{"formula": "TlMn2F5", "sg": "Imm2", "xc": "r2SCAN+U", "maximum atomic magnetic moment μ_max [μB]": 4.14, "spontaneous magnetization [T]": 0.00, "FM stabilisation energy against the most favourable competing order [meV per magnetic atom]": -20}
{"formula": "MnSr4Te5", "sg": "No. 166", "xc": "DFT (r2SCAN)", "net spin moment [μB/atom]": 0.00}
{"formula": "F7Li7Mn3O3", "sg": "No. 123", "xc": "r2SCAN+U", "volumetric mass density [g/cm3]": 3.52, "E_compound − E_competing phases [meV per atom]": 42}
{"formula": "GaLi5S4", "sg": "No. 11", "xc": "DFT (PBE)", "volumetric mass density [g/cm3]": 2.27, "E_compound − E_competing phases [meV per atom]": 19, "cohesive energy [eV atom⁻¹]": 3.50}
{"formula": "K2CoI4", "sg": "I-42m", "xc": "DFT (r2SCAN)", "maximum atomic magnetic moment μ_max [μB]": 2.49, "spontaneous magnetization [T]": 0.09, "FM stabilisation energy against the most favourable competing order [meV per magnetic atom]": 0.0}
{"formula": "AlLiS2", "sg": "No. 92", "xc": "DFT (r2SCAN)", "average volume per atom [Å³/atom]": 20.5}
{"formula": "V4MoBC4", "sg": "Cmcm", "case": "no spin", "xc": "DFT (PBE)", "calculated E_gap [eV]": 0.00}
{"formula": "NpPd2Sb2", "sg": "I4/mmm", "xc": "DFT (PBE)", "average volume per atom [Å³/atom]": 22.6}
{"formula": "Mn5Ni7Cu4Ge4", "sg": "C2", "xc": "DFT (r2SCAN)", "ΔH_f [eV atom⁻¹]": -0.19}
{"formula": "GeMoSc", "sg": "No. 139", "xc": "DFT (r2SCAN)", "net spin moment [μB/atom]": 0.00}
{"formula": "Mo3Nb2O14", "sg": "No. 8", "xc": "r2SCAN+U", "volumetric mass density [g/cm3]": 4.33, "E_compound − E_competing phases [meV per atom]": 31}
{"formula": "LiSrNiF6", "sg": "C2/c", "xc": "DFT (r2SCAN)", "average binding energy of the Li atoms [eV atom⁻¹]": 5.11, "volume change upon lithium uptake relative to the lithium-free structure [%]": 21.5, "average voltage for full Li extraction [V]": 5.11, "decomposition energy after full lithium extraction (negative if stable) [meV per atom]": 6, "hull distance of the fully Li-depleted structure [meV per atom]": 6}
{"formula": "B2Li2Mn3O7", "sg": "No. 9", "xc": "DFT (r2SCAN)", "calculated E_gap [eV]": 2.26}
{"formula": "Al2La", "sg": "No. 191", "xc": "DFT (r2SCAN)", "average volume per atom [Å³/atom]": 25.7}
{"formula": "Br9Cs2In3", "sg": "No. 150", "xc": "r2SCAN+rVV10", "ΔH_f [eV atom⁻¹]": -1.29}
{"formula": "Cl6KTa", "sg": "No. 216", "xc": "DFT (r2SCAN)", "net spin moment [μB/atom]": 0.00}